Computed values

trigonal CuSrO6I in P-31c, #163, -3% (0001) biaxial strain by GGA-PBEsol -> calculated band gap 0.00 eV
tetragonal PbCu3 in I4/mmm, #139 by GGA-PBEsol -> D(E) averaged from about 0.2 eV below to about 0.2 eV above EF 0.286 states/eV per atom, mean Fermi speed 8.874 10⁵ m/s, energy difference ΔE with respect to the Pmmn phase 84.43 meV/atom
hexagonal Fe2BC in P-6m2, #187 by GGA-PBEsol -> density 7.145 g cm⁻³, mean NN distance 1.978 Å, a-axis lattice constant 2.663 Å, lattice constant c 20.36 Å, mean Fe-site bond distance (CN = 6) 1.996 Å
cubic Cu3Ta in Fm-3m, #225 by r²SCAN -> bulk modulus B 193 GPa
tetragonal V2Ba3O6 in I4/mmm, #139 by GGA-PBEsol -> magnetization M 0.29 μB/atom
trigonal PtLiRbF6 in P312, #149 by SevenNet-0 (machine-learned potential) -> VRH shear modulus G 10.82 GPa, Hill Young's modulus EH 28.49 GPa, second-order elastic constant C11 43.68 GPa, second-order elastic constant C12 22.83 GPa, second-order elastic constant C13 16.31 GPa, second-order elastic constant C33 37.58 GPa
rhombohedral Al2B3P4As in R3m, #160 by TASK -> calculated minimum direct band gap 2.040 eV
monoclinic Ag4Au3Mg2 in C2/m, #12, under 5 GPa pressure by r²SCAN -> a-axis lattice constant 9.252 Å, unit cell dimension b 4.035 Å, lattice constant c 8.558 Å, density 11.88 g cm⁻³, mean NN distance 2.807 Å, minimum distance from Au to its nearest neighbors 2.789 Å
tetragonal PdIrRu4Ge2 in P-4m2, #115 by GGA-PBEsol -> ΔEf -0.03 eV per atom
monoclinic CuAsN2 in C2, #5 by rev-vdW-DF2 (remark: doubtful: it includes the strain energy of another functional's geometry) -> ΔEf 0.57 eV per atom
hexagonal InPO4 in P6_222, #180 by TASK (remark: doubtful) -> reciprocal of the direction-averaged inverse hole effective mass 2.678 m0
Cs2HfBr5I in I4mm, -1% biaxial strain in the (110) plane by sX-LDA -> calculated band gap 3.24 eV
tetragonal Cr2Mo3 in P4/mmm, #123 by GGA-PBEsol -> D(E) averaged from about 0.2 eV below to about 0.2 eV above EF 0.646 states/eV per atom
orthorhombic Pd4TiMg in Cmmm, #65 by HSE12 -> lowest q = 0 optical phonon frequency ν_opt (minus sign if imaginary) 57.33 cm-1
BaCoC2O6 in R-3m by MACE-MPA-0 (machine-learned potential) -> VRH shear modulus G 23.29 GPa, Hill Young's modulus EH 62.88 GPa, second-order elastic constant C11 151.2 GPa, second-order elastic constant C12 72.48 GPa, second-order elastic constant C13 38.13 GPa, second-order elastic constant C33 78.44 GPa
hexagonal Ni3GeTe2 in P6_3/mmc, #194 by PBEsol+DMFT -> largest screened d-shell local moment in the paramagnetic phase 0.081 μB, maximum instantaneous local moment of a d shell 0.992 μB, quasiparticle mass enhancement factor m*/mb 1.257